Relaxed structures from a DFT study of an O vacancy holding one H in amorphous Ga-Sn oxide (Ga:Sn = 1:1)

They can include metastable forms and reference structures, such as a clean host or a free molecule. Learned potentials proposed many of the starting structures, and made any amorphous part.

A periodic cell (Ga28HO97Sn28, charge +1), relaxed in r2SCAN:
154
Lattice="12.3289 0 0 0 12.3289 0 0 0 12.3289" pbc="T T T"
O 3.785 4.909 0.102
O 5.678 2.832 0.25
Ga 11.27 11.387 0.174
Sn 8.158 6.743 0.282
O 6.149 0.123 0.44
O 6.743 5.278 0.552
Sn 2.377 6.458 0.594
O 4.322 7.294 0.594
Sn 11.56 8.185 0.726
Sn 0.579 3.21 0.784
O 9.614 5.237 0.781
O 1.286 8.31 0.8
Sn 3.785 3.103 0.94
O 9.544 8.085 0.914
O 10.156 0.395 0.989
O 8.428 2.36 1.127
Sn 2.036 0.403 1.182
O 5.186 10.138 1.353
O 8.396 10.545 1.397
Sn 6.979 3.633 1.653
O 7.12 7.886 1.654
O 3.777 1.263 1.849
O 11.958 10.352 1.775
Sn 6.767 11.426 2.021
O 0.511 1.494 2.055
O 2.237 3.646 2.066
Ga 1.516 9.525 2.143
Sn 5.166 7.981 2.246
O 12.139 4.354 2.275
O 11.634 6.999 2.324
O 2.44 11.131 2.328
Ga 9.354 1.105 2.499
Sn 10.19 4.552 2.555
O 2.411 6.338 2.558
Sn 8.682 8.993 2.561
O 5.279 3.319 2.721
O 8.13 4.742 3.002
O 3.145 8.748 2.971
O 7.673 0.61 3.09
O 10.312 2.606 3.158
Ga 4.045 10.488 3.283
Sn 1.428 4.903 3.438
O 5.554 6.372 3.472
O 5.276 11.942 3.462
Sn 4.758 1.589 3.614
O 10.38 9.077 3.637
O 10.546 0.121 3.664
O 5.446 9.231 3.784
Sn 11.997 1.637 3.942
O 0.667 9.18 3.896
Sn 11.546 10.738 3.861
O 7.709 10.482 4.03
Ga 11.448 7.409 4.093
O 8.099 7.785 4.076
O 10.608 5.496 4.245
Ga 7.412 6.046 4.322
O 0.722 12.224 4.383
O 0.718 3.313 4.534
O 3.092 1.576 4.634
O 3.137 4.383 4.688
O 0.928 6.499 4.836
Sn 2.304 8.499 4.914
Ga 7.16 12.196 4.855
O 6.214 1.602 5.022
Ga 6.908 9.051 4.963
O 3.125 10.457 4.99
O 6.347 4.614 5.09
Sn 4.605 5.618 5.097
O 8.903 3.096 5.569
Sn 2.416 12.253 5.641
Ga 9.845 4.701 5.737
O 3.686 7.325 5.702
Ga 7.042 3.079 5.783
Ga 2.103 3.209 5.764
O 11.402 1.74 5.941
O 8.554 5.988 5.927
O 6.386 7.589 5.945
O 11.006 10.497 5.87
O 8.581 0.183 6.044
O 11.16 7.532 5.991
O 8.504 9.296 6.533
Ga 9.649 1.648 6.578
Ga 9.405 7.501 6.621
O 1.287 8.552 6.692
O 4.086 0.063 6.81
O 1.818 1.656 6.772
Ga 9.442 11.044 6.826
Ga 5.545 11.164 6.784
Sn 0.404 6.27 6.86
O 11.149 4.902 7.04
Ga 0.047 9.895 6.971
O 1.084 11.456 6.976
O 1.638 4.536 7.065
O 4.865 5.553 7.202
Sn 5.098 7.609 7.402
H 8.067 9.198 7.404
O 6.759 2.847 7.543
Sn 0.11 0.877 7.564
O 4.641 9.596 7.615
O 10.523 0.166 7.721
O 9.588 2.735 8.166
O 3.959 2.921 8.203
O 6.106 12.136 8.345
O 9.445 7.408 8.407
Ga 11.103 3.767 8.517
O 11.34 9.767 8.547
O 0.167 2.61 8.607
Sn 5.536 4.178 8.58
O 3.442 7.507 8.6
Sn 4.256 0.858 8.706
Ga 2.025 3.141 8.682
O 8.851 10.924 8.694
O 7.457 4.978 8.765
O 0.387 6.91 8.798
O 6.619 7.871 8.8
Ga 8.01 3.169 9.127
Sn 3.217 9.446 9.117
O 3.206 11.415 9.189
Ga 8.097 6.601 9.273
Ga 10.633 11.456 9.326
O 0.099 12.195 9.332
O 2.419 1.439 9.521
Ga 7.437 11.719 9.584
O 1.975 4.655 9.714
Ga 3.151 6.055 9.72
O 6.326 2.917 9.98
O 11.317 4.756 10.03
O 4.874 5.518 10.035
Sn 12.124 8.565 9.952
O 1.445 9.699 9.966
Ga 6.176 8.757 10.365
Sn 1.723 12.047 10.433
Ga 0.547 5.693 10.534
O 4.943 0.555 10.596
O 7.875 0.855 10.683
O 9.014 3.221 10.741
O 4.437 9.354 10.724
O 6.737 10.46 10.78
O 8.955 6.147 10.878
O 2.159 6.94 10.969
O 10.332 12.165 10.962
Ga 6.263 1.604 11.341
O 11.74 7.134 11.287
Ga 10.075 4.605 11.392
O 6.61 7.306 11.366
O 11.355 9.677 11.592
Sn 9.563 1.561 11.776
Sn 4.944 11.129 11.781
Ga 5.289 5.931 11.875
O 3.015 11.636 12.005
O 0.589 12.201 12.133
O 11.098 2.98 12.211
O 2.167 2.152 12.286
O 0.904 5.063 12.295

A periodic cell (Ga28HO97Sn28, charge +1), relaxed in HSE06:
154
Lattice="12.3289 0 0 0 12.3289 0 0 0 12.3289" pbc="T T T"
O 3.785 4.904 0.112
O 5.676 2.83 0.233
Ga 11.279 11.395 0.18
Sn 8.164 6.723 0.283
O 6.166 0.097 0.445
O 6.748 5.262 0.548
Sn 2.376 6.457 0.595
O 4.323 7.272 0.61
Sn 11.556 8.205 0.729
Sn 0.584 3.221 0.8
O 9.609 5.217 0.784
O 1.284 8.306 0.804
Sn 3.787 3.108 0.946
O 9.538 8.068 0.912
O 10.144 0.384 0.978
O 8.432 2.361 1.124
Sn 2.062 0.412 1.167
O 5.224 10.098 1.318
O 8.389 10.5 1.408
Sn 6.978 3.619 1.637
O 7.127 7.836 1.673
O 3.81 1.257 1.778
O 11.943 10.343 1.766
Sn 6.775 11.39 2.015
O 0.535 1.496 2.055
O 2.242 3.643 2.079
Ga 1.519 9.534 2.135
Sn 5.173 7.976 2.241
O 12.136 4.368 2.272
O 11.626 7.018 2.299
O 2.454 11.131 2.305
Ga 9.365 1.096 2.495
O 2.421 6.314 2.548
Sn 10.18 4.527 2.552
Sn 8.683 8.96 2.564
O 5.291 3.274 2.703
O 8.113 4.72 2.991
O 3.137 8.741 2.971
O 7.689 0.579 3.068
O 10.33 2.594 3.148
Ga 4.026 10.476 3.309
Sn 1.426 4.904 3.434
O 5.292 11.903 3.411
O 5.523 6.38 3.503
O 10.564 0.121 3.649
Sn 4.779 1.532 3.568
O 10.379 9.079 3.628
O 5.44 9.226 3.761
Sn 12.02 1.627 3.936
O 0.675 9.222 3.878
Sn 11.546 10.735 3.854
O 7.703 10.476 4.028
Ga 11.44 7.399 4.065
O 8.078 7.786 4.083
O 10.573 5.496 4.221
Ga 7.376 6.036 4.3
O 0.699 12.212 4.392
O 3.097 1.392 4.47
O 0.677 3.35 4.537
O 3.075 4.37 4.763
O 0.885 6.576 4.775
Ga 7.199 12.195 4.837
Sn 2.276 8.467 4.888
O 6.227 1.581 4.985
Ga 6.884 9.065 4.955
O 3.103 10.432 5
O 6.308 4.603 5.078
Sn 4.566 5.594 5.112
O 8.892 3.103 5.575
Sn 2.431 12.262 5.612
Ga 9.824 4.717 5.731
O 3.675 7.319 5.696
Ga 7.023 3.071 5.761
O 11.423 1.762 5.934
Ga 1.882 3.43 5.937
O 8.514 5.982 5.899
O 11.015 10.509 5.868
O 8.604 0.196 6.041
O 11.088 7.538 5.958
O 6.387 7.629 5.971
O 8.507 9.33 6.537
Ga 9.671 1.667 6.572
Ga 9.331 7.508 6.589
O 1.833 1.731 6.709
O 1.222 8.547 6.657
O 4.07 0.064 6.836
Sn 0.318 6.425 6.85
Ga 9.459 11.062 6.824
Ga 5.532 11.156 6.78
O 11.108 4.954 7.037
Ga 0.059 9.953 6.976
O 1.11 11.501 6.969
O 1.543 4.847 7.051
O 4.865 5.538 7.213
Sn 5.09 7.596 7.4
H 8.081 9.234 7.406
Sn 0.151 0.912 7.542
O 6.745 2.866 7.524
O 4.642 9.574 7.635
O 10.569 0.196 7.702
O 9.627 2.758 8.161
O 3.947 2.888 8.347
O 6.116 12.121 8.342
O 9.391 7.422 8.373
Ga 11.148 3.81 8.493
O 0.24 2.657 8.567
Sn 5.545 4.159 8.597
O 3.439 7.497 8.605
O 11.375 9.813 8.565
Sn 4.278 0.802 8.73
O 8.883 10.975 8.69
O 7.454 4.967 8.776
O 0.336 6.981 8.818
O 6.583 7.828 8.825
Ga 2.083 3.016 8.973
Ga 8.038 3.177 9.115
Sn 3.256 9.418 9.149
O 3.225 11.372 9.197
Ga 8.091 6.591 9.273
Ga 10.66 11.51 9.314
O 0.135 12.229 9.315
O 2.446 1.333 9.608
Ga 7.446 11.716 9.59
O 1.961 4.655 9.715
Ga 3.154 6.04 9.713
O 6.368 2.888 9.965
O 11.337 4.753 10.04
O 4.864 5.485 10.046
Sn 12.119 8.595 9.968
O 1.469 9.701 9.984
Ga 6.188 8.738 10.38
Sn 1.718 11.923 10.442
Ga 0.539 5.727 10.548
O 4.985 0.52 10.596
O 7.894 0.831 10.711
O 9.041 3.203 10.732
O 4.454 9.337 10.747
O 6.739 10.445 10.763
O 8.955 6.135 10.878
O 2.167 6.924 10.967
O 10.386 12.208 10.955
Ga 6.281 1.591 11.346
O 11.747 7.165 11.299
Ga 10.082 4.592 11.393
O 6.614 7.294 11.387
O 11.356 9.688 11.593
Sn 9.573 1.562 11.78
Sn 4.965 11.113 11.795
Ga 5.29 5.919 11.885
O 3.04 11.625 11.998
O 0.621 12.16 12.142
O 11.111 2.976 12.222
O 2.158 2.182 12.292
O 0.917 5.067 12.298

A periodic cell (Ga28HO97Sn28, charge +1), relaxed in r2SCAN:
154
Lattice="12.3289 0 0 0 12.3289 0 0 0 12.3289" pbc="T T T"
O 3.784 4.9 0.102
Ga 11.261 11.387 0.17
O 5.68 2.808 0.273
Sn 8.142 6.726 0.293
O 6.076 0.064 0.478
O 6.722 5.273 0.575
Sn 2.373 6.454 0.58
O 4.305 7.293 0.577
Sn 11.553 8.184 0.716
Sn 0.573 3.226 0.794
O 9.597 5.227 0.799
O 1.28 8.305 0.794
O 9.532 8.077 0.881
O 10.165 0.404 1
Sn 3.782 3.104 0.954
O 8.412 2.345 1.143
Sn 2.019 0.417 1.166
O 8.402 10.564 1.327
O 5.169 10.071 1.54
O 7.096 7.928 1.637
Sn 6.977 3.631 1.676
O 11.946 10.355 1.765
O 3.756 1.263 1.864
Sn 6.786 11.414 2.046
O 0.506 1.509 2.055
O 2.232 3.668 2.069
Ga 1.497 9.525 2.128
Sn 5.153 7.993 2.224
O 12.132 4.38 2.28
O 11.603 7.026 2.34
O 2.404 11.138 2.308
Ga 9.348 1.105 2.512
O 2.39 6.365 2.549
Sn 8.684 9.014 2.504
Sn 10.181 4.556 2.579
O 5.264 3.322 2.729
O 8.126 4.732 3.026
O 3.179 8.76 2.977
O 7.667 0.599 3.116
O 10.31 2.612 3.163
Ga 3.989 10.531 3.249
Sn 1.424 4.926 3.442
O 5.537 6.39 3.449
O 5.252 11.933 3.488
Sn 4.751 1.588 3.622
O 10.355 9.116 3.629
O 10.551 0.133 3.665
Sn 11.997 1.651 3.947
O 0.662 9.197 3.868
O 7.609 10.434 3.886
Sn 11.55 10.755 3.87
O 8.162 7.735 3.995
O 5.416 9.122 4.045
Ga 11.341 7.425 4.103
O 10.601 5.506 4.267
Ga 7.431 6.057 4.365
O 0.731 12.245 4.388
O 0.719 3.334 4.532
O 3.093 1.595 4.651
O 3.133 4.411 4.695
H 4.901 8.548 4.653
O 0.972 6.532 4.861
Sn 2.232 8.471 4.914
Ga 7.117 12.181 4.892
O 6.209 1.62 5.02
O 3.1 10.459 4.97
O 6.354 4.632 5.092
Sn 4.61 5.632 5.089
Ga 7.211 9.014 5.079
O 8.906 3.112 5.593
O 3.788 7.439 5.607
Sn 2.425 12.263 5.647
Ga 7.047 3.088 5.78
Ga 2.095 3.228 5.771
Ga 9.823 4.741 5.782
O 11.403 1.758 5.939
O 6.412 7.544 5.906
O 11.052 10.529 5.869
O 8.591 0.145 6.022
O 8.573 6.054 5.975
O 11.163 7.531 6.004
O 8.577 9.304 6.354
Ga 9.648 1.615 6.573
Ga 9.39 7.63 6.694
O 1.308 8.584 6.72
O 4.092 0.061 6.823
O 1.82 1.677 6.785
Ga 9.386 10.946 6.817
Ga 5.583 11.193 6.803
Sn 0.375 6.263 6.867
Ga 0.064 9.927 6.981
O 1.117 11.478 6.999
O 1.634 4.552 7.068
O 11.154 4.882 7.054
O 4.852 5.566 7.19
Sn 5.182 7.607 7.417
O 6.745 2.853 7.537
Sn 0.102 0.881 7.558
O 4.71 9.595 7.618
O 10.524 0.164 7.7
O 9.583 2.716 8.172
O 3.956 2.923 8.224
O 6.113 12.155 8.373
Ga 11.094 3.751 8.531
O 9.544 7.374 8.463
O 11.334 9.776 8.535
O 0.164 2.602 8.622
Sn 5.537 4.184 8.577
O 3.474 7.503 8.567
Sn 4.255 0.863 8.713
Ga 2.02 3.123 8.691
O 8.859 10.937 8.711
O 7.466 4.978 8.756
O 0.4 6.909 8.799
O 6.639 7.811 8.838
Ga 8.014 3.174 9.121
Sn 3.228 9.429 9.09
O 3.244 11.394 9.211
Ga 8.149 6.589 9.264
Ga 10.618 11.476 9.312
O 0.091 12.189 9.327
O 2.414 1.411 9.523
Ga 7.45 11.709 9.598
O 1.974 4.647 9.711
Ga 3.146 6.055 9.693
Sn 12.099 8.563 9.932
O 1.446 9.69 9.934
O 6.333 2.919 9.979
O 11.311 4.75 10.038
O 4.866 5.512 10.028
Ga 6.187 8.738 10.37
Sn 1.713 12.003 10.416
Ga 0.543 5.694 10.523
O 4.928 0.572 10.612
O 7.856 0.827 10.74
O 9.01 3.208 10.746
O 4.436 9.335 10.724
O 6.721 10.451 10.787
O 8.938 6.117 10.895
O 2.164 6.937 10.952
O 10.333 12.177 10.961
Ga 6.257 1.616 11.34
O 11.739 7.135 11.28
Ga 10.072 4.593 11.407
O 6.594 7.302 11.397
O 11.357 9.677 11.584
Sn 4.926 11.13 11.738
Sn 9.558 1.557 11.789
Ga 5.279 5.927 11.871
O 3.005 11.605 12.01
O 0.588 12.196 12.12
O 11.09 2.989 12.226
O 2.164 2.165 12.29
O 0.898 5.071 12.29

A periodic cell (Ga28HO97Sn28, charge +1), relaxed in HSE06:
154
Lattice="12.3289 0 0 0 12.3289 0 0 0 12.3289" pbc="T T T"
O 3.785 4.894 0.109
Ga 11.27 11.395 0.175
O 5.681 2.807 0.254
Sn 8.148 6.706 0.295
O 6.105 0.037 0.487
O 6.728 5.259 0.57
Sn 2.374 6.454 0.58
O 4.309 7.272 0.587
Sn 11.549 8.199 0.721
Sn 0.577 3.237 0.809
O 9.591 5.204 0.805
O 1.278 8.301 0.799
O 9.526 8.058 0.881
O 10.149 0.39 0.989
Sn 3.786 3.108 0.959
O 8.414 2.343 1.141
Sn 2.043 0.43 1.151
O 8.396 10.516 1.34
O 5.187 10.042 1.512
Sn 6.976 3.618 1.659
O 7.098 7.883 1.65
O 3.792 1.256 1.791
O 11.931 10.346 1.757
Sn 6.801 11.381 2.05
O 0.529 1.512 2.054
O 2.237 3.663 2.08
Ga 1.491 9.544 2.113
Sn 5.156 7.983 2.221
O 12.13 4.393 2.278
O 11.593 7.039 2.314
O 2.414 11.143 2.284
Ga 9.359 1.097 2.51
O 2.408 6.338 2.537
Sn 8.687 8.979 2.511
Sn 10.173 4.532 2.578
O 5.277 3.278 2.708
O 8.109 4.709 3.016
O 3.173 8.757 2.965
O 7.687 0.568 3.103
O 10.329 2.6 3.153
Ga 3.977 10.52 3.249
Sn 1.425 4.928 3.437
O 5.272 11.895 3.439
O 5.506 6.392 3.474
O 10.568 0.133 3.65
Sn 4.772 1.534 3.576
O 10.359 9.108 3.621
O 0.674 9.246 3.85
Sn 12.021 1.641 3.943
O 7.605 10.424 3.885
Sn 11.541 10.75 3.867
O 8.133 7.733 4.002
O 5.402 9.11 4.027
Ga 11.362 7.399 4.082
O 10.56 5.506 4.247
Ga 7.396 6.044 4.344
O 0.704 12.23 4.397
O 3.096 1.415 4.489
O 0.684 3.369 4.536
H 4.895 8.536 4.636
O 3.075 4.403 4.764
O 0.892 6.609 4.777
Sn 2.215 8.462 4.881
Ga 7.147 12.179 4.883
O 6.22 1.605 4.983
O 3.088 10.442 4.968
O 6.314 4.625 5.083
Sn 4.572 5.617 5.105
Ga 7.19 9.021 5.075
O 8.896 3.118 5.601
O 3.752 7.423 5.604
Sn 2.438 12.269 5.615
Ga 7.031 3.082 5.759
Ga 9.804 4.756 5.781
O 11.425 1.781 5.929
Ga 1.881 3.448 5.941
O 6.382 7.569 5.914
O 11.042 10.536 5.873
O 8.611 0.155 6.026
O 8.532 6.048 5.955
O 11.09 7.545 5.979
O 8.549 9.319 6.354
Ga 9.672 1.631 6.571
O 1.838 1.753 6.723
Ga 9.323 7.629 6.676
O 1.232 8.569 6.671
O 4.077 0.061 6.847
Ga 9.381 10.948 6.813
Ga 5.572 11.189 6.795
Sn 0.296 6.429 6.858
O 1.556 4.881 7.038
Ga 0.067 9.978 6.983
O 1.135 11.517 6.983
O 11.122 4.941 7.054
O 4.851 5.554 7.204
Sn 5.17 7.595 7.421
Sn 0.145 0.918 7.536
O 6.732 2.874 7.519
O 4.708 9.575 7.635
O 10.573 0.209 7.691
O 9.621 2.748 8.165
O 3.948 2.888 8.366
O 9.491 7.388 8.441
O 6.124 12.137 8.37
Ga 11.141 3.796 8.507
O 0.241 2.654 8.58
Sn 5.546 4.164 8.592
O 3.472 7.5 8.578
O 11.373 9.82 8.558
Sn 4.28 0.807 8.738
O 8.893 10.989 8.701
O 7.461 4.969 8.772
O 0.351 6.981 8.823
O 6.609 7.783 8.854
Ga 2.08 2.999 8.987
Ga 8.043 3.183 9.111
Sn 3.272 9.409 9.13
O 3.256 11.358 9.213
Ga 8.14 6.578 9.276
Ga 10.651 11.533 9.295
O 0.136 12.225 9.31
O 2.449 1.313 9.615
Ga 7.461 11.703 9.603
O 1.959 4.651 9.705
Ga 3.148 6.041 9.685
O 6.374 2.891 9.963
O 4.856 5.481 10.037
Sn 12.101 8.595 9.954
O 1.475 9.691 9.96
O 11.331 4.746 10.05
Ga 6.204 8.725 10.384
Sn 1.712 11.893 10.43
Ga 0.534 5.729 10.536
O 4.974 0.531 10.615
O 9.035 3.19 10.741
O 7.876 0.805 10.762
O 4.46 9.326 10.754
O 6.729 10.437 10.776
O 8.942 6.103 10.901
O 2.173 6.921 10.951
O 10.386 12.216 10.952
Ga 6.277 1.604 11.34
O 11.746 7.164 11.293
Ga 10.081 4.577 11.411
O 6.604 7.285 11.405
O 11.357 9.686 11.589
Sn 9.568 1.556 11.793
Sn 4.95 11.113 11.77
Ga 5.281 5.914 11.878
O 3.033 11.597 12.004
O 0.619 12.157 12.13
O 11.104 2.982 12.236
O 2.154 2.194 12.295
O 0.913 5.074 12.291

A periodic cell (Ga28HO97Sn28, charge +1), relaxed in r2SCAN:
154
Lattice="12.3289 0 0 0 12.3289 0 0 0 12.3289" pbc="T T T"
O 0.922 5.105 0.012
O 3.791 4.933 0.143
O 5.697 2.839 0.244
Ga 11.273 11.403 0.18
Sn 8.166 6.731 0.27
O 6.178 0.1 0.442
O 6.74 5.286 0.564
Sn 2.396 6.492 0.632
O 4.334 7.31 0.623
Sn 0.587 3.231 0.8
O 9.61 5.227 0.791
Sn 11.567 8.201 0.755
O 1.299 8.326 0.827
O 9.549 8.079 0.883
O 10.184 0.417 0.988
Sn 3.806 3.12 0.95
O 8.449 2.374 1.126
Sn 2.071 0.426 1.178
O 8.45 10.553 1.322
O 5.203 10.126 1.385
O 7.114 7.914 1.603
Sn 6.985 3.635 1.657
O 3.839 1.254 1.767
O 11.959 10.367 1.771
Sn 6.831 11.412 2.016
O 0.543 1.509 2.071
O 2.251 3.665 2.081
Ga 1.521 9.603 2.125
O 12.125 4.357 2.292
O 11.611 7.004 2.337
Sn 5.203 7.948 2.293
O 2.485 11.172 2.374
Ga 9.374 1.114 2.498
Sn 8.682 9.001 2.508
Sn 10.162 4.524 2.568
O 2.394 6.37 2.637
O 5.271 3.311 2.718
O 8.115 4.71 3.02
O 3.155 8.763 2.954
O 7.689 0.635 3.077
O 10.326 2.598 3.178
Ga 4.116 10.454 3.216
O 5.537 6.294 3.444
O 5.316 11.914 3.443
Sn 1.413 4.876 3.45
Sn 4.791 1.547 3.572
O 10.368 9.083 3.614
O 10.56 0.122 3.659
O 5.457 9.192 3.851
O 0.714 9.267 3.857
O 7.68 10.486 3.888
Sn 11.54 10.733 3.88
Sn 12.015 1.632 3.959
O 8.115 7.738 3.989
Ga 11.245 7.347 4.092
O 10.527 5.492 4.258
O 3.081 1.434 4.444
Ga 7.385 6.043 4.361
O 0.72 12.216 4.409
O 0.662 3.355 4.582
Sn 2.146 8.152 4.714
O 3.068 4.344 4.779
O 0.811 6.51 4.776
Ga 7.194 12.194 4.829
O 6.221 1.583 5.011
Ga 7.036 9.029 4.982
O 6.339 4.574 5.098
Sn 4.592 5.55 5.094
O 3.159 10.428 5.054
Sn 2.424 0.019 5.634
O 8.905 3.092 5.616
O 3.652 7.268 5.631
Ga 7.044 3.047 5.794
Ga 9.781 4.742 5.805
O 6.345 7.506 5.844
H 3.735 10.132 5.795
O 11.028 10.518 5.88
O 8.607 0.146 6.036
O 11.428 1.758 5.952
Ga 1.868 3.463 5.987
O 8.507 6.036 5.965
O 11.04 7.548 5.987
O 8.446 9.319 6.304
Ga 9.676 1.609 6.599
O 1.228 8.492 6.594
O 1.833 1.746 6.738
Ga 9.245 7.653 6.656
O 4.111 0.083 6.821
Ga 9.344 10.901 6.795
Ga 5.662 11.247 6.784
Sn 0.263 6.436 6.896
Ga 0.086 9.923 6.944
O 1.152 11.482 6.986
O 1.541 4.882 7.092
O 11.105 4.934 7.072
O 4.843 5.517 7.208
Sn 5.108 7.584 7.339
O 4.58 9.591 7.445
Sn 0.138 0.893 7.57
O 6.732 2.823 7.553
O 10.558 0.195 7.713
O 9.623 2.735 8.187
O 3.927 2.898 8.358
O 9.45 7.42 8.427
O 6.135 12.114 8.387
Ga 11.139 3.789 8.527
O 11.386 9.796 8.532
O 0.241 2.647 8.602
Sn 5.541 4.166 8.605
O 3.449 7.495 8.559
Sn 4.281 0.817 8.742
O 8.89 10.928 8.694
O 7.461 4.964 8.763
O 6.561 7.815 8.778
O 0.363 6.984 8.857
Ga 2.074 3.012 9.024
Ga 8.032 3.163 9.127
Sn 3.249 9.417 9.081
O 3.248 11.371 9.183
Ga 8.102 6.593 9.262
Ga 10.645 11.491 9.292
O 0.127 12.2 9.335
O 2.436 1.315 9.625
Ga 7.488 11.686 9.612
Ga 3.151 6.06 9.706
O 1.971 4.655 9.762
O 6.356 2.899 9.991
Sn 12.093 8.599 9.973
O 1.476 9.696 9.979
O 11.356 4.757 10.057
O 4.858 5.495 10.054
Ga 6.196 8.732 10.334
Sn 1.718 11.883 10.452
O 4.961 0.533 10.623
Ga 0.551 5.742 10.576
O 7.897 0.836 10.698
O 9.031 3.22 10.745
O 4.459 9.334 10.692
O 6.757 10.427 10.787
O 8.964 6.125 10.872
O 2.187 6.946 10.981
O 10.365 12.182 10.951
O 11.745 7.16 11.323
O 6.624 7.283 11.339
Ga 6.286 1.589 11.357
Ga 10.088 4.605 11.399
O 11.37 9.696 11.605
Sn 9.581 1.566 11.772
Sn 4.97 11.101 11.794
Ga 5.29 5.944 11.883
O 3.031 11.572 12.027
O 11.119 2.99 12.217
O 0.619 12.179 12.153
O 2.172 2.195 12.286

A periodic cell (Ga28HO97Sn28, charge +1), relaxed in HSE06:
154
Lattice="12.3289 0 0 0 12.3289 0 0 0 12.3289" pbc="T T T"
O 0.931 5.096 0.01
O 5.684 2.833 0.235
O 3.792 4.931 0.165
Ga 11.287 11.401 0.175
Sn 8.167 6.72 0.276
O 6.171 0.091 0.454
O 6.746 5.274 0.561
Sn 2.391 6.487 0.638
O 4.33 7.293 0.651
Sn 0.586 3.233 0.807
O 9.606 5.212 0.796
Sn 11.566 8.205 0.751
O 1.295 8.319 0.834
O 9.547 8.062 0.892
O 10.169 0.396 0.972
Sn 3.801 3.119 0.958
O 8.448 2.37 1.12
Sn 2.074 0.428 1.172
O 8.418 10.518 1.329
O 5.206 10.117 1.376
Sn 6.983 3.619 1.637
O 7.117 7.884 1.616
O 3.819 1.268 1.78
O 11.958 10.358 1.774
Sn 6.821 11.395 2.018
O 0.555 1.512 2.068
O 2.248 3.675 2.078
Ga 1.518 9.598 2.127
O 12.115 4.36 2.287
O 11.617 7.029 2.331
Sn 5.21 7.947 2.296
O 2.489 11.163 2.341
Ga 9.384 1.089 2.491
Sn 8.677 8.985 2.512
Sn 10.149 4.487 2.56
O 2.364 6.369 2.633
O 5.29 3.28 2.7
O 8.103 4.684 3.006
O 3.143 8.759 2.978
O 7.708 0.602 3.065
O 10.334 2.574 3.166
Ga 4.105 10.453 3.219
Sn 1.405 4.87 3.444
O 5.314 11.913 3.415
O 5.524 6.31 3.468
O 10.589 0.107 3.64
Sn 4.804 1.534 3.565
O 10.36 9.082 3.611
O 5.454 9.195 3.833
O 0.724 9.283 3.862
O 7.668 10.476 3.887
Sn 11.547 10.719 3.88
Sn 12.027 1.617 3.953
O 8.096 7.735 3.989
Ga 11.223 7.329 4.08
O 10.498 5.477 4.232
Ga 7.373 6.026 4.334
O 0.735 12.223 4.409
O 3.121 1.443 4.47
O 0.67 3.343 4.561
Sn 2.118 8.11 4.694
O 3.054 4.38 4.789
O 0.786 6.5 4.761
Ga 7.215 12.188 4.822
O 6.244 1.58 4.985
Ga 7.026 9.027 4.98
O 3.177 10.489 5.041
O 6.315 4.577 5.094
Sn 4.585 5.569 5.119
Sn 2.433 0.042 5.641
O 8.9 3.095 5.618
O 3.632 7.275 5.635
Ga 7.037 3.052 5.783
Ga 9.772 4.747 5.798
H 3.739 10.162 5.77
O 11.435 1.753 5.939
O 8.489 6.03 5.94
O 6.322 7.533 5.865
O 11.032 10.512 5.88
O 8.627 0.142 6.03
Ga 1.848 3.485 5.982
O 11.012 7.517 5.97
O 8.443 9.319 6.299
Ga 9.687 1.613 6.592
Ga 9.219 7.643 6.642
O 1.193 8.48 6.563
O 1.829 1.766 6.732
Ga 9.343 10.894 6.79
Ga 5.656 11.273 6.791
O 4.101 0.102 6.85
Sn 0.235 6.452 6.895
Ga 0.095 9.938 6.945
O 1.151 11.502 6.971
O 1.504 4.909 7.067
O 11.088 4.942 7.072
O 4.846 5.532 7.224
Sn 5.105 7.598 7.361
O 6.727 2.856 7.542
O 4.583 9.596 7.476
Sn 0.146 0.905 7.562
O 10.581 0.212 7.712
O 9.626 2.745 8.177
O 3.939 2.895 8.392
O 9.417 7.413 8.407
O 6.141 12.132 8.393
Ga 11.144 3.795 8.525
O 11.414 9.806 8.548
O 0.25 2.655 8.591
Sn 5.544 4.166 8.615
O 3.461 7.513 8.589
O 8.906 10.955 8.686
Sn 4.286 0.82 8.76
O 7.451 4.964 8.785
O 6.543 7.805 8.808
O 0.346 6.999 8.851
Ga 2.08 3.009 9.042
Ga 8.038 3.171 9.118
Sn 3.278 9.432 9.107
O 3.25 11.38 9.192
Ga 8.095 6.592 9.271
Ga 10.665 11.507 9.283
O 0.154 12.209 9.322
O 2.45 1.321 9.643
Ga 7.492 11.688 9.613
O 1.964 4.668 9.737
Ga 3.155 6.063 9.713
O 6.372 2.883 9.977
Sn 12.127 8.611 9.981
O 1.5 9.7 9.98
O 11.356 4.753 10.064
O 4.85 5.477 10.07
Ga 6.2 8.732 10.361
Sn 1.729 11.893 10.451
O 4.98 0.524 10.622
Ga 0.55 5.743 10.58
O 7.905 0.82 10.724
O 9.05 3.201 10.735
O 4.469 9.349 10.715
O 6.753 10.432 10.78
O 8.957 6.12 10.881
O 10.398 12.203 10.941
O 2.19 6.933 10.994
O 11.762 7.177 11.32
Ga 6.293 1.586 11.355
Ga 10.085 4.593 11.403
O 6.619 7.282 11.365
O 11.38 9.693 11.609
Sn 9.587 1.558 11.771
Sn 4.976 11.108 11.804
Ga 5.288 5.937 11.899
O 3.047 11.603 12.016
O 11.122 2.98 12.227
O 0.637 12.164 12.152
O 2.167 2.204 12.301
